First-principles data

compound  symmetry  case  method  remark  result
tetragonal Y3PSb2(100)  #139  6.3 Å thin film  PBEsol  -  E_vac − EF 3.9 eV
HfSn3S4Se4  Cm  -  HSE06+D3  -  calculated smallest valence-to-conduction band gap at the same k-point 1.351 eV
Si2C3  Cm  -  PBEsol  -  volume per atom 10 A^3/atom
PdCu3Ag5  Imm2  -  optB86b-vdW  -  N(E) within ~0.4 eV of EF 0.272 states/eV per atom
Ca2Zn2As3  P-1  neutral Ca vacancy (10-fold site), 28-atom cell  r2SCAN  -  mean radial displacement of the defect's first coordination shell (positive outward) -0.020 angstrom; largest atomic shift in the host crystal 0.132 angstrom
rhombohedral In5AlAs6  #146  neutral arsenic vacancy (site 4 of 4), 48-atom simulation cell, with respect to the elemental phases  SevenNet-l3i5 (machine-learned potential)  -  defect formation energy 2.2 eV
monoclinic Mg15Rh3CuHg2  #12  -  LDA  doubtful: it includes the strain energy of another functional's geometry  ΔHf -0.2 eV/atom
tetragonal Sr2TiRuO6  #123  -  r2SCAN  -  volume per atom 12 A^3/atom
monoclinic In6GaAlN8  #6  neutral nitrogen vacancy (site 1 of 8), simulation box of 32 atoms  r2SCAN  -  largest atomic shift in the host crystal 0.197 angstrom
monoclinic Pb5SSe2Te2  #12  -  HSE06  -  calculated smallest valence-to-conduction band gap at the same k-point 0.856 eV; hole effective mass (harmonic mean over directions) 0.156 m_e
orthorhombic MnFePtNi9  #38  -  SevenNet-l3i5 (machine-learned potential)  -  isotropic aggregate VS 2.704 km s⁻¹; θD from the mean sound velocity 402.0 K
Mg7CdGe4O16  Cmm2  close pair  PET-OMAD-S (machine-learned potential)  -  pair association energy (negative favors association) -0.066 eV